First-principles data

Formula & Case & Method & Remark & Lowest optical phonon frequency at q = 0 [cm⁻¹] \\
\hline
solid Mo2Cl10 & molecular crystal, space group P-1, 1 formula unit per primitive cell & rev-vdW-DF2 & the crystal has an imaginary mode; the crystal's vibrations may need more k-points; the crystal's electronic state is unsure & 45 \\